Computed values

* amorphous oxide with a metal composition of In:Ga:Zn = 2:1:1, In atom (bonded to 5 O and 1 H; to 6 O without the defect; 1.98 Å from the defect) at an O vacancy holding one H (charge -1; as H on metal; the missing O was bonded to 2 In and 2 Zn; nearest metals Zn at 1.5 Å, In at 2.1 Å, In at 2.2 Å, Zn at 2.4 Å and In at 3.4 Å): DFT (r2SCAN) (remark: such values missed their lab check, which had only other elements; a learned potential made the glass; it may ionize in a larger cell; metals trap two of the electrons, and in HSE06 such forms are almost never as stable as charge +1) ¹¹⁵In nuclear quadrupole coupling constant (C_Q) -127 MHz, η_Q 0.40
* amorphous In-Zn oxide (In:Zn = 1:1), In atom (bonded to 4 O; to 6 O without the defect; 2.56 Å from the defect) at an O vacancy (charge +2; the missing O was bonded to 3 In and 1 Zn; nearest metals In at 2.1 Å, Zn at 2.5 Å, In at 2.6 Å, In at 2.6 Å and In at 3.5 Å): DFT (r2SCAN) (remark: such values missed their lab check, which had only other elements; a learned potential made the glass; includes a lasting rearrangement of the glass) ¹¹⁵In nuclear quadrupole coupling constant (C_Q) -280 MHz, η_Q 0.19
* amorphous In-Ga-O with In:Ga = 2:1, In atom (bonded to 7 O at 2.12 to 2.45 Å), defect-free, melt-quenched sample 1: LAK on r2SCAN geometries (remark: such values missed their lab check, which had only other elements; a learned potential made the glass) ¹¹⁵In nuclear quadrupole coupling constant (C_Q) 129 MHz
* amorphous In-Ga-Zn oxide (In:Ga:Zn = 2:1:2), In atom (with a share of the trapped electrons; neighbours O at 2.12, 2.19, 2.39 and 2.42 Å; nearest metal In at 3.10 Å; 1.85 Å from the defect) at an O vacancy (charge 0; the missing O was bonded to 3 In; nearest metals In at 1.8 Å, In at 1.9 Å, In at 2.5 Å, In at 3.2 Å and Zn at 3.5 Å): DFT (r2SCAN) (remark: such values missed their lab check, which had only other elements; a learned potential made the glass) ¹¹⁵In nuclear quadrupole coupling constant (C_Q) 254 MHz, η_Q 0.33
* amorphous oxide with a metal composition of In:Ga:Zn = 4:1:1, In atom (bonded to 6 O; 3.76 Å from the defect) at an O vacancy holding two H (charge 0; as two H on metals; the missing O was bonded to 3 In and 1 Ga; nearest metals In at 2.2 Å, In at 2.2 Å, In at 2.2 Å, Ga at 2.3 Å and In at 3.1 Å): LAK on r2SCAN geometries (remark: such values missed their lab check, which had only other elements; a learned potential made the glass) ¹¹⁵In nuclear quadrupole coupling constant (C_Q) 201 MHz
* amorphous oxide with a metal composition of In:Ga:Zn = 4:2:3, In atom (bonded to 6 O; 3.04 Å from the defect) at interstitial H (charge +1; as a hydroxyl; nearest metals Zn at 2.3 Å, In at 2.4 Å, Ga at 2.5 Å, Zn at 2.7 Å and In at 3.0 Å): DFT (r2SCAN) (remark: such values missed their lab check, which had only other elements; a learned potential made the glass; includes a lasting rearrangement of the glass) ¹¹⁵In nuclear quadrupole coupling constant (C_Q) -210 MHz, η_Q 0.54
* amorphous oxide with a metal composition of In:Ga:Zn = 3:1:1, In atom (bonded to 6 O at 2.10 to 2.36 Å), defect-free, melt-quenched sample 4: HSE06 on r2SCAN geometries (remark: such values missed their lab check, which had only other elements; a learned potential made the glass) ¹¹⁵In nuclear quadrupole coupling constant (C_Q) -214 MHz
* amorphous oxide with a metal composition of In:Ga:Zn = 10:1:1, In atom (bonded to 5 O at 2.02 to 2.37 Å), defect-free, melt-quenched sample 3: DFT (r2SCAN) (remark: such values missed their lab check, which had only other elements; a learned potential made the glass) ¹¹⁵In nuclear quadrupole coupling constant (C_Q) -335 MHz, η_Q 0.15
* amorphous In-Zn-O with In:Zn = 5:1, In atom (bonded to 5 O at 2.03 to 2.18 Å), defect-free, melt-quenched sample 1: r2SCAN with semicore states (remark: such values missed their lab check, which had only other elements; a learned potential made the glass) ¹¹⁵In nuclear quadrupole coupling constant (C_Q) -254 MHz
* amorphous In2O3, In atom (bonded to 5 O; to 6 O without the defect; 2.59 Å from the defect) at an O vacancy (charge +2; the missing O was bonded to 4 In; nearest metals In at 2.3 Å, In at 2.5 Å, In at 2.5 Å, In at 2.6 Å and In at 3.1 Å): HSE06 on r2SCAN geometries (remark: such values missed their lab check, which had only other elements; a learned potential made the glass) ¹¹⁵In nuclear quadrupole coupling constant (C_Q) 163 MHz
* InGaZnO4 (amorphous, low density, 4.75 g/cm³), In atom (bonded to 6 O at 2.05 to 2.33 Å), defect-free, melt-quenched sample 1: DFT (r2SCAN) (remark: such values missed their lab check, which had only other elements; a learned potential made the glass) ¹¹⁵In nuclear quadrupole coupling constant (C_Q) -241 MHz, η_Q 0.61
* amorphous oxide with a metal composition of In:Ga:Zn = 3:2:1, In atom (bonded to 6 O at 2.13 to 2.38 Å), defect-free, melt-quenched sample 2: HSE06 on r2SCAN geometries (remark: such values missed their lab check, which had only other elements; a learned potential made the glass) ¹¹⁵In nuclear quadrupole coupling constant (C_Q) 165 MHz
* amorphous In-Ga-Zn oxide (In:Ga:Zn = 5:1:6), In atom (bonded to 5 O at 2.04 to 2.30 Å), defect-free, quenched sample 4: r2SCAN with semicore states (remark: such values missed their lab check, which had only other elements; a learned potential made the glass; the sign means little, as η is near 1) ¹¹⁵In nuclear quadrupole coupling constant (C_Q) -161 MHz
* amorphous In-Zn-O with In:Zn = 2:1, In atom (bonded to 5 O; to 6 O without the defect; 3.78 Å from the defect) at an O vacancy holding one H (charge -1; as H on metal; the missing O was bonded to 3 In; nearest metals In at 2.0 Å, In at 2.0 Å, In at 2.2 Å, In at 3.3 Å and In at 3.8 Å): DFT (r2SCAN) (remark: such values missed their lab check, which had only other elements; a learned potential made the glass; the structure isn't a minimum in HSE06; it may ionize in a larger cell; metals trap two of the electrons, and in HSE06 such forms are almost never as stable as charge +1; includes a lasting rearrangement of the glass) ¹¹⁵In nuclear quadrupole coupling constant (C_Q) -312 MHz, η_Q 0.75
* amorphous oxide with a metal composition of In:Ga:Zn = 1:1:4, In atom (with a share of the trapped electrons; neighbours O at 2.19, 2.28, 2.34 and 2.63 Å; nearest metal In at 3.36 Å; 1.83 Å from the defect) at an O vacancy (charge 0; the missing O was bonded to 2 In and 2 Zn; nearest metals In at 1.8 Å, In at 2.2 Å, Zn at 2.4 Å, Zn at 3.0 Å and Zn at 3.4 Å): LAK on r2SCAN geometries (remark: such values missed their lab check, which had only other elements; a learned potential made the glass; it may ionize in a larger cell) ¹¹⁵In nuclear quadrupole coupling constant (C_Q) 301 MHz, η_Q 0.56
* amorphous In-Ga-Zn oxide (In:Ga:Zn = 3:1:2), In atom (bonded to 6 O at 2.06 to 2.41 Å), defect-free, quenched sample 1: DFT (r2SCAN) (remark: such values missed their lab check, which had only other elements; a learned potential made the glass) ¹¹⁵In nuclear quadrupole coupling constant (C_Q) 261 MHz, η_Q 0.69